Simulation summary

- P42/nmc HfO2 containing 3.12 cation% Al, 3.12 cation% Gd and compensating vacancies on 1.56% of O sites, zero external stress, random alloy modelled by one Hf30AlGdO63 SQS: r2SCAN+rVV10 (remark: the tetragonal cell is distorted, and is tetragonal only on average) cell volume divided by the number of cation sites 33.29 Å^3
- tetragonal (P42/nmc) ZrO2 with Ga on 6.25% of the cation sites and Ta on 6.25% of the cation sites, stress-free, one quasi-random Zr28Ga2Ta2O64 cell: r2SCAN+rVV10 cell volume divided by the number of cation sites 33.51 Å^3
- wurtzite-structure Al0.67Sc0.33N with 12.5% cation-site occupancy by germanium and 4.17% charge-compensating metal-site vacancies, cell relaxed to zero stress, single Al24Sc16Ge6N48 SQS, lowest-energy polarization inversion path found with no imposed uniformity, 48 f.u.: r2SCAN+rVV10 transition-state cell volume normalized per cation site 23.22 Å^3, (c/a)_TS 1.473, calculated bandgap energy (at the transition state) 2.71 eV
- wurtzite AlN with Be on 4.17% of the cation sites and Hf on 4.17% of the cation sites, stress-free, one quasi-random Al44Be2Hf2N48 cell, uniform polarization reversal through the layered hexagonal structure: r2SCAN+rVV10 transition-state cell volume normalized per cation site 19.73 Å^3, (c/a)_TS 1.290, calculated bandgap energy (at the transition state) 3.48 eV